First-principles data

monoclinic Ag2HgSnSeS3 (Cm, no. 8) by PBEsol+D3 (remark: doubtful: it includes the strain energy of another functional's geometry) -> enthalpy of mixing ΔH_mix from the I-42m end members Ag2HgSnS4 and Ag2HgSnSe4 0.501 meV/atom